DFT results

Task: estimate the PBEsol on HSE06 geometries result for the (Zr$_{\mathrm{La}}$ + Va$_{\mathrm{O}}$) complex in hexagonal lanthanum sesquioxide (space group P$\bar{3}$m1) (charge -2, spin 3/2, on the O site with 4 La at a mean 2.39 Å, about C3v symmetry, nucleus: La with 6 O at 2.39 to 2.99 Å, with the most spin, mean of 3 alike) (remark: hardly checked against measurements for such a metal; the orbital term is left out, and may be large; the isotropic part lacks core polarization).
Answer: isotropic part of the ¹³⁹La hyperfine tensor 47.3 MHz and anisotropic ¹³⁹La hyperfine coupling constant b (A∥ = a + 2b) 5.30 MHz